Formula; Symmetry; Case; Theory; Remark; Result
rutile germanium dioxide; P4₂/mnm, no. 136; Cu_Ge, charge 0, spin 3/2, about Cs symmetry, nucleus: O with 2 Ge at 1.84 to 1.86 Å and 1 Cu at 1.93 Å, 1.93 Å from the atom with the most spin; r2SCAN on HSE06 geometries; in a test radical the isotropic part was over 25% off the all-electron value; "isotropic part of the ¹⁷O hyperfine tensor -24.5 MHz; anisotropic ¹⁷O hyperfine coupling constant b (A∥ = a + 2b) -8.08 MHz"
ZrSiO₄ (zirconium silicate); I4₁/amd, no. 141; nearest-neighbor N_O–N_O pair, charge +1, spin 1/2, about C1 symmetry, nucleus: Zr with 7 O at 2.10 to 2.29 Å and 1 N at 2.43 Å, 3.3 Å from the atom with the most spin; HSE06 hybrid DFT; "a lower, rearranged state exists; the isotropic part is numerically unsure by about 3 MHz; the isotropic part lacks core polarization"; a_iso(⁹¹Zr) -28.6 MHz
monoclinic HfO₂ with a fluorinated (001) face carrying bridging fluorine at an areal density of 7.6 nm⁻²; -; "surface O atom (bonded to O and 3 Hf; 2.8 Å below the adsorbate-free surface's top heavy atom) beside reacted F2 (split into 2 × F (on Hf)), adsorbate coverage of 0.95 per nm²"; r2SCAN ΔSCF on r2SCAN+rVV10 geometries; "its lab check passed, but had no case like this; one of several forms of this termination; the surface is metastable, as it has a lower form; other products may be lower; less sure, as electrons probably drifted into a level that the hole pulls down"; "EB(O 1s) (adsorbate-free surface E_vac = 0, calibrated to one experimental line) 539.49 eV; ΔEB(O 1s) relative to the substrate line 3.05 eV; final-state (screening) contribution to the O 1s binding energy shift from the substrate line 0.24 eV"
B on Ru's site in amorphous Ru50Zr50; -; mean over sites; r2SCAN meta-GGA; a learned potential made the glass; "electrons lost by B according to Bader charge analysis -0.96 e; VB(B) 13.1 Å^3; μ(B) 0 μB; nearest-neighbor distance of B 2.16 angstrom"